Simulation summary

carbon substituting for silicon with added hydrogen close to the interface of SiO2 with the (0001) and (000-1) faces of 4H-SiC, 0.8 Å from the SiO2/4H-SiC(0001) Si-face interface (interface 1), on the 4H-SiC side | HSE (remark: one site in one model; the passivant doesn't stay bonded at the defect; this method missed its lab check) | isotropic C-13 HFC of the atom with the most spin, q = 0: 84.8 MHz